1. amorphous oxide of In and Ga in the atomic ratio 1:1, Ga atom (bonded to 4 O; 2.95 Å from the defect) at an O vacancy holding two H (charge +2; as one H on metal and a hydroxyl; the missing O was bonded to 1 In and 2 Ga; nearest metals Ga at 1.6 Å, In at 2.1 Å, Ga at 2.7 Å, Ga at 3.0 Å and In at 3.2 Å): HSE06 on r²SCAN geometries (remark: such values missed their lab check; a learned potential made the glass) quadrupole interaction constant C_Q of the ⁷¹Ga nucleus 9.1 MHz
2. amorphous Ga-Zn oxide (Ga:Zn = 1:1), Ga atom (bonded to 4 O; 3.83 Å from the defect) at an O vacancy (charge 0; the missing O was bonded to 1 Ga and 2 Zn; nearest metals Ga at 1.4 Å, Zn at 1.6 Å, Zn at 2.2 Å, Ga at 3.1 Å and Ga at 3.5 Å): r2SCAN meta-GGA (remark: such values missed their lab check; a learned potential made the glass; the sign means little, as η is near 1) quadrupole interaction constant C_Q of the ⁷¹Ga nucleus 19.1 MHz, EFG tensor asymmetry 0.95
3. amorphous InGaZnO_x (In/Ga/Zn molar ratio 1/3/6), Ga atom (bonded to 4 O at 1.84 to 1.89 Å), defect-free, quenched sample 4: LAK on r²SCAN geometries (remark: such values missed their lab check; a learned potential made the glass) quadrupole interaction constant C_Q of the ⁷¹Ga nucleus -7.8 MHz
4. a-InGaZnO4 cooled at a rate of 3 × 10¹² K/s, Ga atom (bonded to 4 O; 3.85 Å from the defect) at an O vacancy (charge +2; the missing O was bonded to 1 In, 1 Ga and 2 Zn; nearest metals Zn at 2.1 Å, Zn at 2.3 Å, In at 2.5 Å, Zn at 3.0 Å and Ga at 3.1 Å): HSE06 on r²SCAN geometries (remark: such values missed their lab check; a learned potential made the glass; includes a lasting rearrangement of the glass) quadrupole interaction constant C_Q of the ⁷¹Ga nucleus 7.7 MHz
5. amorphous In-Ga-Zn oxide (In:Ga:Zn = 3:1:1), Ga atom (bonded to 4 O; 3.44 Å from the defect) at an O vacancy (charge +2; the missing O was bonded to 2 In and 2 Zn; nearest metals Zn at 2.2 Å, In at 2.4 Å, In at 2.5 Å, Zn at 2.7 Å and Ga at 3.4 Å): LAK on r²SCAN geometries (remark: such values missed their lab check; a learned potential made the glass; the sign means little, as η is near 1) quadrupole interaction constant C_Q of the ⁷¹Ga nucleus -9.2 MHz
6. amorphous InGaZnO_x (In/Ga/Zn molar ratio 2/2/1), Ga atom (bonded to 4 O at 1.84 to 1.87 Å) (the lower in coupling of 2 such), defect-free, quenched sample 5: r2SCAN meta-GGA (remark: such values missed their lab check; a learned potential made the glass) quadrupole interaction constant C_Q of the ⁷¹Ga nucleus -10.2 MHz, EFG tensor asymmetry 0.67
7. amorphous In-Ga oxide (In:Ga = 1:2), Ga atom (bonded to 5 O at 1.86 to 2.02 Å), defect-free, quenched sample 1: HSE06 on r²SCAN geometries (remark: such values missed their lab check; a learned potential made the glass) quadrupole interaction constant C_Q of the ⁷¹Ga nucleus 15.5 MHz
8. amorphous InGaZnO_x (In/Ga/Zn molar ratio 1/4/1), Ga atom (bonded to 4 O; 2.77 Å from the defect) at an O vacancy (charge +2; the missing O was bonded to 1 In and 2 Ga; nearest metals In at 2.2 Å, Ga at 2.7 Å, Ga at 2.8 Å, In at 3.3 Å and Ga at 3.5 Å): r2SCAN meta-GGA (remark: such values missed their lab check; a learned potential made the glass) quadrupole interaction constant C_Q of the ⁷¹Ga nucleus 43.3 MHz, EFG tensor asymmetry 0.63